Computed values

formula  space group  system  theory  result
NbRu3Ge2  P4/mmm  (110) surface, 8.5 Å film  PBEsol  DOS within ~0.2 eV of E_F 0.456 states/eV per atom
Te4O9  R-3  gold dopant on a tellurium site (6-fold site), 1 out of 8  LDA  total spin moment m_s of the cell 0.966 μB; largest on-site spin moment 0.060 μB